Computed values

We ran r²SCAN+rVV10//rev-vdW-DF2 on Ir(CH2CHCH2)(CO)3* dissociation into Ir(CO)3* and CH2CHCH2* on Ir(111) with 5.6 preadsorbed CO per nm² (1.61 nm² cell) (remark: the same calculation in rev-vdW-DF2 missed its lab check on clean surfaces' barriers; a bond is so stretched that an adsorbate may be little more than its pieces; a ligand is bound by another atom than usual; an adsorbed state may be short-lived; the barrier may be far too high, as the path may not begin at the reactant's lowest pose) and found that its barrier height from the adsorbed reactant to the transition state is 1.19 eV.
We ran r²SCAN ΔSCF on a complex of oxygen-site sulfur and silicon-site zirconium in quartz (SiO2) (P3221) (charge +2, atom: S with 1 O at 1.78 Å, 1 Si at 2.15 Å and 1 Zr at 3.02 Å, part of the defect) (remark: such values missed their lab check, which had only other elements) and found that its S 2p core-level binding energy shift relative to substitutional S on the O site in charge state 0 is 3.60 eV, its initial-state component of the S 2p XPS chemical shift, referenced to sulfur substituting for oxygen in the 0 charge state is 3.66 eV and its final-state relaxation contribution to the S 2p BE shift (reference: S on the O sublattice at charge 0) is -0.06 eV.